First-principles data

Cu4CdZnSn2S8 in P-42m
functional: r²SCAN
G: 28 GPa
elastic modulus (E): 75 GPa

In10HgCs8 in P4/nnc
functional: r²SCAN
calculated E_g: 0.28 eV

ordered Zr0.5Ti0.5RuTe in P-4m2
functional: r²SCAN
B_0: 154 GPa

NdTiTaO6 in Pc
functional: r2SCANh
average volume per atom: 12.3 A^3/atom